Calculated properties

CaV2O6 (calcium metavanadate) (C2/m) (-1.5% axial strain along [010] at fixed cross-section) was studied in DFT (r2SCAN) (remark: doubtful), where its mean electron mass equals 6.09 m_e.
LuGaF6 (R-3) was studied in DFT (PBEsol), where its mean electron mass equals 0.55 m_e.
Within DFT (r2SCAN), CaAg2GeS3Se (P21) is found to have a mean electron mass of 0.53 m_e.
Al6Se5S (P3m1) was studied in DFT (LDA), where its mean electron mass equals 0.50 m_e.
Within rVV10, GeBr4 (germanium tetrabromide) (I-42m) (under an applied pressure of 3 GPa) is found to have a mean electron mass of 0.73 m_e.
ordered Al0.5Ga1.5Sn2O7 (P1) was studied in DFT (PBEsol), where its mean electron mass equals 0.28 m_e.
MgGa2SnN4 (Pmm2) was studied in DFT (LDA), where its mean electron mass equals 0.12 m_e.
ordered Ga0.4Al0.6As0.2Sb0.8 (Cm) (+2% axial strain along [010] at fixed cross-section) was studied in DFT (PBEsol), where its mean electron mass equals 0.04 m_e.
Li2AgF3 (P-3m1) (at 6 GPa) was studied in DFT (r2SCAN), where its mean electron mass equals 1.23 m_e.
Within PBEsol+D3(BJ), SiSe2 (silicon diselenide) (I4/mcm) (remark: doubtful: it relaxed to a cell whose proportions differ from the given one's by over 8%) is found to have a mean electron mass of 0.43 m_e.
Within HSE06+D3(BJ), C6H4Br2O2Se (Pc) (remark: doubtful) is found to have a mean electron mass of 1.11 m_e.
Within DFT (r2SCAN), C13H16Ru (P212121) (under an applied pressure of 4 GPa) is found to have a mean electron mass of 3.49 m_e.